At the HSE06 level, an O monovacancy paired with Ga on the Zr site (V_{O}–Ga_{Zr}) in monoclinic zirconia (space group P2_1/c) (charge +2, spin 1/2, on the O site with 3 Zr at a mean 2.09 Å, about C1 symmetry, nucleus: Zr with 6 O at 2.02 to 2.20 Å, 2.18 Å from the atom with the most spin) (remark: the isotropic part is numerically unsure by about 3 MHz; the isotropic part lacks core polarization) shows a ⁹¹Zr isotropic hyperfine coupling constant of 13.6 MHz.